The (11-20) surface of Ti2V2C3N (R-3m) (5.9 Å film) was studied in r2SCAN meta-GGA, where its average DOS within approximately ±0.2 eV of the Fermi level equals 0.518 states/eV per atom.
ordered ScSe0.2S0.8 (R-3m) was studied in DFT (PBEsol), where its average DOS within approximately ±0.4 eV of the Fermi level equals 0.537 states/eV per atom.